{"formula": "CuGaOS", "sg": "P2_1/c", "xc": "PBEsol", "lowest zone-center optical phonon frequency (negative if imaginary) [cm⁻¹]": -54.06}
{"formula": "Mg2NiAg", "sg": "Fm-3m", "xc": "PET-OMat-S (machine-learned potential)", "lowest zone-center optical phonon frequency (negative if imaginary) [cm⁻¹]": 101.5}